HfZrTi2O8 (space group P2) / DFT (r2SCAN) (remark: doubtful: it includes the strain energy of another functional's geometry) / ΔH_mix relative to ZrTiO4 (Pnc2) and HfTiO4 (Pnc2): 0.558 meV/atom